Simulation summary

Pt3SnSe8 [P-3m1]
functional: r²SCAN+D3(BJ)
lattice constant a: 3.750 Å
lattice constant c: 21.98 Å

Pt4ThLaSi4 [C2/m], Al incorporated on the Si sublattice (site 2 of 2), site fraction 1/12
functional: r2SCAN
lattice constant a: 5.982 Å
lattice constant b: 9.819 Å
lattice constant c: 6.259 Å
mean distance from the doped site to its 5 nearest neighbours: 2.561 Å
change in volume per atom: 1.353 %

Ca3NbN3 [Cmcm]
functional: r2SCAN
lattice constant a: 8.756 Å
lattice constant b: 10.63 Å
lattice constant c: 5.134 Å

Al4CO4 [Cmc21], H incorporated on the O sublattice (site 2 of 3), site fraction 1/16
functional: r2SCAN
lattice constant a: 5.774 Å
lattice constant b: 8.507 Å
lattice constant c: 9.075 Å
mean distance from the doped site to its 3 nearest neighbours: 1.761 Å
change in volume per atom: 0.038 %

Ga7Te10 [R32], Pd incorporated on the Te sublattice (site 5 of 5), site fraction 1/20
functional: HSE06
lattice constant a: 14.47 Å
lattice constant c: 17.83 Å
mean distance from the doped site to its 3 nearest neighbours: 2.454 Å
change in volume per atom: -2.935 %

GeSe2 [I-42d], Cd incorporated on the Ge sublattice, site fraction 1/16
functional: r2SCAN
lattice constant a: 5.878 Å
lattice constant c: 9.692 Å
mean distance from the doped site to its 4 nearest neighbours: 2.622 Å
change in volume per atom: -1.074 %

Hf3Te2 [I4/mmm], Al incorporated on the Hf sublattice (10-fold site), 16.7% Al-doped
functional: r²SCAN+D3(BJ)
lattice constant a: 3.638 Å
lattice constant c: 17.93 Å
mean distance from the doped site to its 10 nearest neighbours: 3.050 Å
change in volume per atom: -3.900 %

FeZr2Si2 [P4/mbm]
functional: r2SCAN
lattice constant a: 6.180 Å
lattice constant c: 4.168 Å
density: 6.143 g/cm³
mean distance to the nearest neighbour: 2.494 Å
shortest distance between two atoms: 2.390 Å